[r2SCAN+rVV10//rev-vdW-DF2] adsorbed CH3C(O)CHC(O)CHO on Cu(111) (remark: the same calculation in rev-vdW-DF2 missed its lab check): formation energy relative to CH4(g), H2O(g) and H2(g) = 7.07 eV
[r2SCAN] self-trapped holes (a peroxide at charge +2) in amorphous In-Ga oxide (In:Ga = 1:1), on atoms within a few Å of an O site at the top of the valence band, originally bonded to Ga at 1.85 Å, In at 2.02 Å, In at 2.22 Å, Fermi level at the conduction band minimum, against the perfect film (remark: a learned potential made the glass; not checked against measurements, and a related check on crystals missed; one site in one model): defect formation energy, q = +2 = 2.60 eV
[DD-PBE0] interstitial O in amorphous InGaZnO4 of low density (5.24 g/cm³), at a site where it rests at charge 0 as a peroxide ion, with O bonded to In at 2.14 Å, In at 2.15 Å, and O bonded to Zn at 2.04 Å, In at 2.28 Å, Fermi level at the conduction band minimum, against ½O2 (remark: a learned potential made the glass; not checked against measurements, and a related check on crystals missed; a single hole may be bound too weakly; one site in one model): defect formation energy, q = -1 = -0.25 eV
[r2SCAN+rVV10//rev-vdW-DF2] Co(cyclo[CCHCHCHCH])(CO)2 adsorbed on Si-terminated CoSi2(111) precovered with 1.3 Co(Cp) per nm², 1.49 nm² cell (remark: the same calculation in rev-vdW-DF2 missed its lab check on clean surfaces): formation energy w.r.t. Co(s) + CH4(g) + H2O(g) + H2(g) = 10.02 eV
[RPBE//rev-vdW-DF2] CH3CHNHCH3 adsorbed on Rh(111) (remark: the same calculation in rev-vdW-DF2 missed its lab check): formation energy relative to CH4(g), NH3(g) and H2(g) = 2.98 eV
[optB88-vdW//rev-vdW-DF2] AlCl3F surface species on a RuAl(100) slab with aluminum termination (remark: the same calculation in rev-vdW-DF2 missed its lab check): formation energy w.r.t. Al(s) + HCl(g) + HF(g) + H2(g) = -8.37 eV
[RPBE//rev-vdW-DF2] CHC surface species on an Al3Ta(110) slab with aluminum termination (remark: the same calculation in rev-vdW-DF2 missed its lab check): energy of formation from CH4(g) and H2(g) = 3.83 eV
[optB88-vdW//rev-vdW-DF2] NH2NH adsorbed on Ir(111) precovered with 7.8 NH per nm², 1.03 nm² cell (remark: the same calculation in rev-vdW-DF2 missed its lab check on clean surfaces; the layer rearranges into a higher form than its reference, and a lower one may exist): energy of formation from NH3(g) and H2(g) = 1.64 eV, adsorption energy penalty vs. the clean surface (positive = weaker binding) = 1.23 eV
[HISS] an O vacancy near the interface of amorphous Al2O3 on amorphous InGaZn4O7, 3.0 Å into the amorphous Al2O3 from interface 2, at a site bonded to 3 Al, Fermi level at the VBM of amorphous InGaZn4O7, against O2 molecules (remark: one site in one model; includes a wider rearrangement of the stack; not converged with the cell's size; a lower structure may be missing; not checked against measurements): formation energy (q = +2) = -0.63 eV
[HISS] N on O's site in amorphous Ga-Zn oxide (Ga:Zn = 2:1), at an O site originally bonded to Ga at 1.85 Å, Ga at 2.03 Å, Zn at 2.12 Å, Zn at 2.15 Å, Fermi level at the conduction band minimum, against ½N2 and ½O2 (remark: a learned potential made the glass; not checked against measurements, and a related check on crystals missed; a single hole may be bound too weakly; one site in one model): defect formation energy, q = 0 = 4.75 eV
[optB88-vdW//rev-vdW-DF2] Mo((CH3)3CN)(N(CH3)2) adsorbed on Mo(110) (remark: the same calculation in rev-vdW-DF2 missed its lab check): formation energy w.r.t. Mo(s) + CH4(g) + NH3(g) + H2(g) = 2.34 eV
[HSE06] interstitial H near the interface of amorphous HfO2 on amorphous SiO2, 5.5 Å into the amorphous HfO2 from interface 2, bonded to 1 O at charge +2, bonded to 3 Hf at charge -1, Fermi level at the VBM of amorphous HfO2, against H2 molecules (remark: one site in one model; a charge may be bound only by the small cell; not checked against measurements): formation energy (q = +2) = -3.37 eV
[optB88-vdW//rev-vdW-DF2] SiHN(CH3)2 adsorbed on Si-terminated MnP-type RhSi(011) (axes b < a < c) (remark: the same calculation in rev-vdW-DF2 missed its lab check): formation energy relative to CH4(g), NH3(g), SiH4(g) and H2(g) = -0.36 eV
[HISS] F interstitial in amorphous In-Zn-O (In:Zn = 5:1), site where it relaxes to a fluoride ion in the -1 charge state, F coordinated to Zn (2.01 Å) and In (2.14 Å), Fermi level at the CBM, relative to ½F2 (remark: a learned potential made the glass; not checked against measurements; one site in one model): defect formation energy, q = -1 = -3.10 eV
[r2SCAN+rVV10//rev-vdW-DF2] NbHCp2 adsorbed on Si-terminated NbSi2(10-12) (remark: the same calculation in rev-vdW-DF2 missed its lab check): E_form (ref. Nb(s), CH4(g), H2(g)) = 10.25 eV
[optB88-vdW//rev-vdW-DF2] cyclo[CH2CH2CH2CH2CH2CH] on Si-terminated C54 TiSi2(111) (remark: the same calculation in rev-vdW-DF2 missed its lab check): energy of formation from CH4(g) and H2(g) = 3.71 eV
[HSE06] near-interfacial V_O in an amorphous HfO2/Al2O3 bilayer, both layers amorphous, at a depth of 0.5 Å in amorphous Al2O3 from interface 2, with 2 Al and 1 Hf nearest neighbors, EF = E_VBM of a-HfO2, relative to molecular O2 (remark: one site in one model; not checked against measurements): formation energy (q = +1) = 2.79 eV, formation energy (q = 0) = 5.61 eV, formation energy (q = -1) = 10.65 eV, formation energy (q = -2) = 15.53 eV
[HSE06] interstitial oxygen in amorphous indium gallium zinc oxide (In:Ga:Zn = 4:1:1), at a site where it rests at charge 0 as a peroxide ion, with O bonded to In at 2.32 Å, In at 2.35 Å, Zn at 2.49 Å, and O bonded to In at 2.24 Å, In at 2.27 Å, In at 2.62 Å, Fermi level at the conduction band minimum, against ½O2 (remark: a learned potential made the glass; not checked against measurements, and a related check on crystals missed; one site in one model; includes a lasting rearrangement of the glass): defect formation energy, q = 0 = 0.51 eV, defect formation energy, q = -2 = -0.64 eV
[r2SCAN+rVV10//rev-vdW-DF2] PH adsorbed on Si-terminated NiSi2(111) (remark: the same calculation in rev-vdW-DF2 missed its lab check): energy of formation from PH3(g) and H2(g) = -0.63 eV
[r2SCAN+rVV10//rev-vdW-DF2] CHCHCHCHC adsorbed on N/Ti-terminated TiN(100) (remark: the same calculation in rev-vdW-DF2 missed its lab check): energy of formation from CH4(g) and H2(g) = 8.28 eV
[HISS] near-interface Si vacancy in SiO2/Si(110), Si side of interface 1, depth 4.7 Å, site with 4 Si neighbors, EF = E_VBM of Si, Si reference (remark: one site in one model; not checked against measurements): formation energy (q = 0) = 4.56 eV, formation energy (q = -1) = 5.50 eV, formation energy (q = -2) = 6.90 eV
[rev-vdW-DF2] Sc(CH3NCH2)(N(CH3)2)2 adsorbate on the Al/Sc-terminated Al3Sc(111) slab (remark: this method missed its lab check): formation energy w.r.t. Sc(s) + CH4(g) + NH3(g) + H2(g) = 2.43 eV
[HSE06] interstitial fluorine in amorphous indium gallium zinc oxide (In:Ga:Zn = 2:1:1), site where it relaxes to a fluoride ion in the -1 charge state, F coordinated to two Zn (2.10, 2.19 Å) and one In (2.26 Å), Fermi level at the CBM, referenced to ½F2 (remark: a learned potential made the glass; not checked against measurements; one site in one model): defect formation energy, q = -1 = -2.88 eV
[HISS] amorphous Ga2O3 containing an O_i defect, where, in charge state 0, a peroxide bond joins an O with 1.95 and 1.97 Å bonds to Ga and an O with 1.91 and 2.03 Å bonds to Ga, EF at the conduction band bottom, referenced to half the energy of O2 (remark: a learned potential made the glass; not checked against measurements, and a related check on crystals missed; a single hole may be bound too weakly; one site in one model): defect formation energy, q = -1 = -0.71 eV
[optB88-vdW//rev-vdW-DF2] CH2CHO adsorbed on W(110) (remark: the same calculation in rev-vdW-DF2 missed its lab check): formation energy relative to CH4(g), H2O(g) and H2(g) = 0.59 eV
[r2SCAN] peroxy linkage formed by self-trapped holes (charge state +2) in an amorphous oxide of In and Zn in the atomic ratio 1:1, on atoms within a few Å of an O site at the top of the valence band, originally bonded to Zn at 1.95 Å, Zn at 1.97 Å, Zn at 2.16 Å, In at 2.17 Å, Fermi level at the conduction band minimum, against the perfect film (remark: a learned potential made the glass; not checked against measurements, and a related check on crystals missed; one site in one model): defect formation energy, q = +2 = 1.59 eV
[optB88-vdW//rev-vdW-DF2] adsorbed Mo(H2O)N on β-phase Mo2N(001) with a mixed Mo–N termination (remark: the same calculation in rev-vdW-DF2 missed its lab check): formation energy w.r.t. Mo(s) + NH3(g) + H2O(g) + H2(g) = 0.07 eV
[HSE06] Cl interstitial in amorphous In-Zn-O (In:Zn = 1:5), at a site where it rests at charge -1 as a chloride ion, with Cl bonded to Zn at 2.44 Å, Zn at 2.59 Å, In at 2.72 Å, Zn at 2.78 Å, Fermi level at the conduction band minimum, against ½Cl2 (remark: a learned potential made the glass; not checked against measurements; one site in one model): defect formation energy, q = -1 = -0.12 eV
[r2SCAN+rVV10//rev-vdW-DF2] Ni(CO)3 adsorbed on the Si-precovered (5.2 nm⁻²), Ni/Si-terminated (111) surface of NiSi, 1.16 nm² of surface per periodic cell (remark: the same calculation in rev-vdW-DF2 missed its lab check on clean surfaces): formation energy w.r.t. Ni(s) + CH4(g) + H2O(g) + H2(g) = 5.60 eV
[DD-PBE0] N on O's site in amorphous Ga-Zn oxide (Ga:Zn = 5:1), at an O site originally bonded to Ga at 1.86 Å, Ga at 1.89 Å, Ga at 1.98 Å, Fermi level at the conduction band minimum, against ½N2 and ½O2 (remark: a learned potential made the glass; not checked against measurements, and a related check on crystals missed; one site in one model; may include the glass's own relaxation): defect formation energy, q = +1 = 6.99 eV, defect formation energy, q = -1 = 2.34 eV
[HSE06] interstitial O in amorphous In-Ga-Zn oxide (In:Ga:Zn = 10:1:1), at a site where it rests at charge 0 as a peroxide ion, with O bonded to Zn at 2.10 Å, In at 2.28 Å, and O bonded to In at 2.18 Å, In at 2.19 Å, In at 2.37 Å, Fermi level at the conduction band minimum, against ½O2 (remark: a learned potential made the glass; not checked against measurements, and a related check on crystals missed; a single hole may be bound too weakly; one site in one model; includes a lasting rearrangement of the glass): defect formation energy, q = -1 = 1.04 eV
[optB88-vdW//rev-vdW-DF2] cyclo[CCCHCHCH] adsorbed on Si-terminated PtSi(011) (axes b < a < c) (remark: the same calculation in rev-vdW-DF2 missed its lab check): energy of formation from CH4(g) and H2(g) = 5.99 eV